r2SCAN molecular dynamics predicts that the recoil ejection of TiH from the surface of surface obtained by adding 1.4 H atoms per nm² to the bare (100) face of TiN (single 8.95 eV recoil event, entire TiH fragment knocked perpendicularly away from the surface, initially held by 5 Ti–N bonds with its Ti atom 1.75 Å lower than the highest atom, lateral cell area 0.71 nm², 0 K) has a normal kinetic energy of TiH at 119.8 fs of 0.51 eV and a normal kinetic energy of TiH at 157.3 fs of 0.35 eV.